DFT results

tetragonal LaC2(110) surface [I4/mmm, #139], 8.4 Å slab; PBE; calculated energy band gap 0.00 eV [lab value: bulk LaC2 (tI6 (CaC2 type), I4/mmm): band gap 0 eV (a metal, no gap)]
Bi3SbTe6 [P1, #1], As_Te (site 1 of 6), sublattice concentration 1/18; r²SCAN+rVV10 (remark: doubtful: it includes the strain energy of another functional's geometry); substitution energy 1.07 eV